Within r2SCAN + Landauer transport, Sc at the Σ11 (332)[1-10] symmetric tilt grain boundary in bcc Mo (substituting for Mo, 4.3 solute atoms per nm²) (remark: this method missed its lab check on pure metals' clean boundaries; may not be converged) is found to have an increase in resistance-area product over the clean boundary of 0.005 fΩ m², a specific resistance (resistance × area) of 0.919 fΩ m², a mean reflection coefficient for electrons of 52.5 % and a Landauer conductance divided by cross-sectional area of 0.5717 ×10¹⁵ S/m².
Cu at the Σ5 (310)[001] symmetric tilt grain boundary in bcc W (substituting for W, 1.26 solute atoms per nm²) was studied in PBEsol + Landauer transport (remark: the same calculation in r2SCAN missed its lab check on pure metals' clean boundaries; may not be converged), where its increase in resistance-area product over the clean boundary equals 0.14 fΩ m², its specific resistance (resistance × area) equals 1.16 fΩ m², its mean reflection coefficient for electrons equals 52.6 % and its Landauer conductance divided by cross-sectional area equals 0.4514 ×10¹⁵ S/m².